Calculated properties

| crystal | symmetry | system | theory | remark | result | experimental value |
|---|---|---|---|---|---|---|
| IrPtGe2 | Pmn21 | +0.8% biaxial strain in the (001) plane | r2SCAN | - | length of lattice vector a 3.711 Å; lattice parameter b 5.596 Å; cell parameter along the c axis 6.185 Å; density 13.77 g/cc; ⟨dNN⟩ 2.476 Å; d_min(Ir–first shell) 2.489 Å | - |
| CrCoNi2B4 | Pm, #6 | (001) biaxial strain, ε∥ = +1.5%, ε⊥ = 0 | LDA | - | DOS near EF (about ±0.2 eV) 0.503 states/eV per atom | - |
| Ga2Pb | Fd-3m, #227 | - | r2SCAN | - | DOS near EF (about ±0.2 eV) 0.423 states/eV per atom | - |
| K2PbHfO4 | P-3m1, #164 | - | r2SCAN | - | volume 18.7 Å³/atom | - |
| ordered Hf0.5Zr0.25Ti0.25O2 | Cm, #8 | - | GLLB-SC | - | conduction-band effective mass 1.62 m0 | - |
| YCu2Er | Fm-3m, #225 | lattice fixed to that of YCu2In | PBEsol | - | stiffness matrix element C12 98.28 GPa; stiffness matrix element C44 60.02 GPa; maximum local spin moment 2.546 μB; ν_VRH 0.326; isotropic aggregate VP 4.489 km/s; shear sound speed (polycrystalline) 2.280 km/s | - |
| ordered SrHf0.5Ti0.5O3 | Amm2, #38 | - | PBEsol | - | formation energy per atom -3.34 eV/atom | - |
| Pb2Bi2Te5 | P-3m1 | - | rVV10 | without LO-TO splitting | highest phonon wavenumber at q = 0 (without LO–TO splitting) 129 cm^-1 | - |
| ordered Hg0.5Zn0.5S | R3m, #160 | under 2 GPa pressure | HSE06@PBE | - | theoretical minimum direct energy gap 1.355 eV | - |
| Lu2MnAlO6 | P4/mmm, #123 | - | PET-OMat-S (machine-learned potential) | - | volume 10.6 Å³/atom | - |
| RuCoAl2 | Fm-3m | -2.4% uniaxial strain along [111] | PET-OMat-S (machine-learned potential) | - | volume 12.5 Å³/atom | - |
| SiC | Pmm2, #25 | - | PBEsol | - | length of lattice vector a 2.794 Å; lattice parameter b 9.999 Å; cell parameter along the c axis 4.517 Å; density 3.166 g/cc; ⟨dNN⟩ 1.778 Å; d_min(Si–first shell) 1.828 Å | SiC (hexagonal, P63mc): density 3211 kg/m³, or 3.211 g/cm³ (298 K) |